Computed values

1. BF$_{3}$ on aminated m-HfO$_{2}$(001) (3.8 bridging NH$_{2}$ and 3.8 bridging OH per nm²), molecularly adsorbed at 0.95 per nm²: r²SCAN+rVV10 (remark: the surface is metastable, as it has a lower form) surface deformation energy 0.76 eV, molecular deformation energy on adsorption 2.05 eV, interaction energy of the deformed adsorbate and surface -4.52 eV, E$_{c}$^nl contribution to E$_{ads}$ -0.26 eV, ΔZPE of adsorption 0.03 eV, highest normal-mode wavenumber of the adsorbate in the harmonic approximation 1177 cm^-1
2. ZrCl$_{4}$/AlN(10$\bar{1}$0)-(NH$_{2}$,H) with one NH$_{2}$ on every top Al and one H on every top N, molecularly adsorbed at 1.08 per nm²: r²SCAN+rVV10 surface deformation energy 1.19 eV, molecular deformation energy on adsorption 1.00 eV, interaction energy of the deformed adsorbate and surface -4.35 eV, E$_{c}$^nl contribution to E$_{ads}$ -0.51 eV, ΔZPE of adsorption 0.02 eV, highest normal-mode wavenumber of the adsorbate in the harmonic approximation 369 cm^-1